Simulation summary

- clean Mo(110), Mo(CO)6 adsorbed on a full inhibitor layer of butanal (bound by butanal → C4H7O* + ½ H2; 5.9 per nm²), 1.54 nm² cell: transition-state theory on r2SCAN+rVV10 (remark: not checked against measurements; with estimated vibrations) Arrhenius activation energy E_a,des for desorption of the intact molecule, T = 250 °C 0.39 eV, lg(A/s⁻¹) for desorption of the undissociated molecule, T = 250 °C 16.4, 150 °C rate constant for desorption as the intact molecule, as log10(k/s⁻¹) 11.7, 250 °C rate constant for desorption as the intact molecule, as log10(k/s⁻¹) 12.6
- hafnium(IV) oxide in P2_1/c, baddeleyite structure, axes a < b < c, β = 100°, in biaxial tension in (010), equal strains in the plane, free along its normal: DFT-r2SCAN (remark: past the first instability in r2SCAN; on a coarse k-mesh that may miss the band edges) E_g at the highest stress reached with r2SCAN 4.87 eV
- low-density amorphous structure of InGaZnO4 at 4.75 grams per cubic centimetre, Zn atom (bonded to 4 O; 3.42 Å from the defect) at interstitial H (charge +1; as a hydroxyl; nearest metals Ga at 2.6 Å, In at 2.8 Å, Ga at 2.9 Å, Zn at 3.0 Å and Zn at 3.4 Å): DFT-r2SCAN (remark: not checked against measurements; a learned potential made the glass; without the cell's charged background, about 0.2 eV higher per unit of positive charge; with the core hole its sign may differ) initial-state Zn 1s binding energy relative to the average for zinc in the defect-free film -0.42 eV, defect-induced initial-state shift in the Zn 1s binding energy of the same atom 0.19 eV
- amorphous Si3N4 with 4.3×10¹⁴ cm⁻² NH2 and 4.3×10¹⁴ cm⁻² NH, reaction N-H* + Hf(NMe2)4 → N-Hf(NMe2)3* + HNMe2 (Hf(NMe2)4 = tetrakis(dimethylamido)hafnium) at a full inhibitor layer of acetylacetone (enol) (bound by Hacac + NH2* → C5H7O2* + NH3; 3.4 per nm²), less one molecule per cell,, 1.16 nm² cell, gas at 10 Pa: transition-state theory on rev-vdW-DF2//r2SCAN+rVV10 (remark: not checked against measurements; its edge-sharing tetrahedra may be unusually reactive; one patch of a glass that a learned potential made; the slab has a lower form; with estimated vibrations) common logarithm of the net per-site reaction rate in s⁻¹ at 150 °C, competition from other reactions ignored -24.0, common logarithm of the net per-site reaction rate in s⁻¹ at 250 °C, competition from other reactions ignored -20.7, common logarithm of the net per-site reaction rate in s⁻¹ at 350 °C, competition from other reactions ignored -18.4
- hcp-Ru(0001) slab with one N atom adsorbed per supercell, 101 Å² surface cell: PBEsol + Boltzmann transport (remark: the same calculation in r2SCAN missed its lab check) 1 − p, with p the Fuchs specularity parameter (0 for specular reflection) 0.444, excess resistivity × film thickness per surface, thick-film limit 3.19 μΩ cm nm, non-specular (diffuse) scattering cross section per defect 41.5 Å², Δ(ρt)/n_d with n_d in nm⁻² (clean surface as reference) 2.98 μΩ cm nm
- aqueous conversion of [Ce(H3SiO4)(H2O)7]³⁺ (dodecahedral, singlet, ligand bound by 1 O, protonated at O ×3) to [Ce(H3SiO4)(H2O)8]³⁺ (tricapped trigonal prismatic, singlet, ligand bound by 1 O, protonated at O ×3), balanced by liquid water; ligand, in any protonation state: silicate: ωB97M-V/SMD//B3LYP-D4 with 12 explicit outer waters and a learned potential's vibrations (remark: not checked against measurements; unsure by about 10 kJ/mol) Gibbs energy change under standard-state conditions at 25 °C 13.0 kJ/mol
- In-Ga-O in the amorphous phase (In:Ga at. ratio 1:1), Ga atom (neighbours O at 1.86, 1.89 and 1.91 Å; nearest metal Ga at 3.13 Å; 1.99 Å from the defect) with the most spin in its sphere at an O vacancy (charge +1; the missing O was bonded to 3 Ga; nearest metals Ga at 2.0 Å, Ga at 2.0 Å, Ga at 2.4 Å, In at 3.4 Å and Ga at 3.7 Å): HSE06 on r2SCAN geometries (remark: not checked against measurements; a learned potential made the glass; it may ionize in a larger cell; this method's Ga and In couplings were 30 to 70% too small in two measured radicals; the isotropic part lacks core polarization; this form is never the stable one in HSE06) ⁶⁹Ga isotropic hyperfine coupling constant 3635 MHz, smallest-magnitude principal component of the ⁶⁹Ga HFC tensor 3560 MHz, ⁶⁹Ga HFC tensor principal value of intermediate magnitude 3561 MHz, largest-magnitude principal value of the ⁶⁹Ga hyperfine tensor 3785 MHz
- bare TiN(100), reaction [C4H7O]* + Mo(NtBu)2(NMe2)2 → NMe2* + [C4H7O]Mo(NtBu)2(NMe2)* (Mo(NtBu)2(NMe2)2 = bis(tert-butylimido)bis(dimethylamido)molybdenum) at a full inhibitor layer of butanal (bound by butanal → C4H7O* + ½ H2; 5.6 per nm²), less one molecule per cell,, 1.78 nm² cell: rev-vdW-DF2//r2SCAN+rVV10 (remark: not checked against measurements; a product has no bond to the surface, and might desorb; other bonds change too) adsorbed-product state energy with respect to the isolated reactants 0.11 eV
- NiAl(110) (clean surface), surface Ni atom (bonded to 6 Al and 4 Ni, and to C of the adsorbate; level with the adsorbate-free surface's top heavy atom) beside intact adsorbed MgCp2, coverage 1.08 per nm²: r2SCAN+rVV10 (remark: partly dissociated, with a bond stretched by over 18%) length of the shortest nickel–aluminum bond 2.47 angstrom, distance from Ni to its farthest bonded Al neighbor 2.53 angstrom, length of the shortest nickel–nickel bond 2.84 angstrom, longest Ni–Ni bond 2.95 angstrom, Ni(surface)-C(adsorbate) bond distance 2.13 angstrom
- hydrolytic cleavage of the silicon–oxygen bond of the SiO2 model compound Si(OSiH3)2F-OSiH3 facilitated by aqueous H3PO4, 3 further explicit waters, etchant at 1 mol/L, associative path: PBE0-D3(BJ)/SMD//B3LYP-D4 (remark: this method missed its lab check; the change with temperature is unreliable) log₁₀(k_TST/s⁻¹) per bond (80 °C, [etchant] = 1 M) 1.7, log₁₀(k_TST/s⁻¹) per bond (160 °C, [etchant] = 1 M) 1.7
- clean Co(0001), Cl atom (in ClMoO2; bonded to Mo, and to Co of the surface) of reacted MoO2Cl2 (split into ClMoO2 (on Co) and Cl (on Co)), coverage 1.19 per nm²: RPBE ΔSCF on r2SCAN+rVV10 geometries (remark: its lab check passed, but had no case like this; other products may be lower) Cl 2p3/2 core-level binding energy relative to E_F (calibrated against one experimental peak) 198.82 eV
- a-Si4O5N2, one NH3 molecule, at one cell's bottleneck, centred 2.31 Å from the nearest atom of the undisturbed glass, closest contact H to O 1.96 Å: transition-state theory on r2SCAN+rVV10 (remark: not checked against measurements; a learned potential made the glass; one of the path's saddles is unconfirmed, so the barrier may be too low; uncertain by an order of magnitude or more; a real film may be far more permeable) log10 of that cell's dilute-gas permeability in mol/(m s Pa) at 200 °C -19.2, log10 of that cell's dilute-gas permeability in mol/(m s Pa) at 400 °C -18.0, log10 of that cell's dilute-gas permeability in mol/(m s Pa) at 900 °C -16.6
- aluminium nitride in P6_3mc, lattice Al atom given an initial recoil energy, wurtzite structure, bonded to 4 N, 192-atom cell at 0 K, kicked about 3° off [11-20], 33° from pointing at a bonded neighbour, on a line that passes 0.2 Å from the Al atom 3.1 Å ahead, one trajectory after a recoil of 61.6 eV: DFT-r2SCAN (remark: not checked against measurements) excess potential energy ΔE_pot over the pristine lattice at the trajectory's highest-energy snapshot 45.10 eV
- acetylacetone (enol) adsorbed on W(110), with half a layer of O in threefold hollows (2×1), coverage 0.88 per nm², intact: rev-vdW-DF2 (remark: not checked against measurements) E_slab+ads − E_slab − E_ads,free -0.86 eV
- (101) surface of α-cristobalite SiO2 with a single-silanol density of 4.9 nm⁻², O atom (in a molecule with no bond to the surface; bonded to H and C; accepting 2 H bonds from O, donating an H bond to O) of intact adsorbed BuOH, coverage 0.61 per nm²: HSE06 ΔSCF on r2SCAN+rVV10 geometries (remark: its lab check passed, but had no case like this) oxygen 1s ionisation energy referred to the adsorbate-free surface's vacuum level after calibration against a single measured line 538.76 eV, O 1s chemical shift referenced to the substrate's own O 1s line 0.81 eV
- reaction of SiHCl3 with Si2H6 to form SiH3SiCl3 and SiH4 in the gas phase: ωB97X-D3(BJ) Si-Si distance (new bond in the first product) 2.31 Å, Si-Si Mayer bond order (new bond in the first product) 0.94, Hirshfeld (stockholder) charge on the silicon atom at the site of reaction in the first product 0.26 e, Si-H bond length in the second product (bond formed by the reaction) 1.48 angstrom, Mayer bond order between the newly bonded Si and H atoms in the second product 0.96, q_Hirshfeld(Si) in product 2 0.29 e
- P42/nmc-phase Hf0.5Zr0.5O2 whose cation sites are 18.8% Bi and whose O sites are 4.69% vacant, the vacancies compensating the dopant, stress-free, one quasi-random Hf13Zr13Bi6O61 cell: DFT-r2SCAN (remark: not checked against measurements; the tetragonal cell is distorted, and is tetragonal only on average) mean electronic dielectric constant 5.15
- elemental silicon, point defect Y_i, charge 0, spin 3/2, about Td symmetry: DD-PBE0 on HSE06 geometries (remark: the ground state is unsure; probably depends on the cell's size) total spin-up minus spin-down population of the Si atoms 2.62 electrons, total spin-up minus spin-down population of the Y atoms 0.38 electrons
- La on Hf's site in a stack of monoclinic HfO2(001) between Ti3AlC(001) electrodes, 2.8 Å from the electrode's outer plane at interface 1, at a site bonded to 6 O, 7.5×10¹³ per cm²: DFT-HSE06 (remark: one site in one model; run without spin; a hybrid's energy for a metal is a doubtful reference; not checked against measurements) E_form at the electrode E_F vs. dhcp La and hcp Hf -0.76 eV
- gold in Fm-3m, unsupported (111) film with a thickness of 1.19 nm, made, 5 atomic layers: PBEsol on rescaled r2SCAN geometries (remark: not checked against measurements) formation energy per atom relative to the parent bulk crystal at 0 K 0.177 eV per atom, (E − E_bulk)/A at 0 K (A the nominal surface area) 0.98 J/m^2
- bare CoSi2(111) slab whose topmost trilayer is Si–Co–Si, surface Co atom (bonded to 7 Si, and to Cl and Mo of the adsorbate; 0.4 Å below the adsorbate-free surface's top heavy atom) beside reacted MoCl5 (split into Cl3Mo (on Co and Si), Cl (on Co and Si) and Cl (on Si)), coverage 0.91 per nm²: r2SCAN ΔSCF on r2SCAN+rVV10 geometries (remark: its lab check passed, but had no case like this; other products may be lower) Co 2p3/2 chemical shift referenced to the substrate's own Co 2p3/2 line -0.14 eV, Co 2p3/2 initial-state shift vs. the substrate line 0.12 eV, ΔBE_final(Co 2p3/2) vs. substrate peak -0.26 eV
- gas-phase dissociative ionization e⁻ + LaCl2(SMe) → LaCl(SMe) + Cl⁺ + 2 e⁻: ωB97M-V//ωB97X-D3(BJ) (remark: not checked against measurements) thermodynamic energy threshold E_thr at 0 K 18.45 eV
- gas-phase reaction PbH4 → PbH2 + H2: ωB97M-V//PBE0-D3(BJ) (remark: not checked against measurements) single-step enthalpy barrier at 298 K 174.7 kJ/mol, Gibbs activation energy of the one-step reaction at 298 K and 1 bar 168 kJ/mol, Gibbs activation energy of the one-step reaction at 500 K and 1 bar 164 kJ/mol, Gibbs activation energy of the one-step reaction at 700 K and 1 bar 160 kJ/mol
- hydroxylated α-Al2O3(0001), with 15.3 bridging OH per nm², reaction O-AlMe2* → O-Al(CH2)* + CH4 (hydrogen transfer between ligands; following O-H* + AlMe3 → O-AlMe2* + CH4; the grafted Al is bonded to one O and one OH of the surface), 1.37 nm² cell: r2SCAN+rVV10 transition-state Bader charge of the reacting Al atom 2.47 e, transition-state Bader charge of the reacting H atom 0.20 e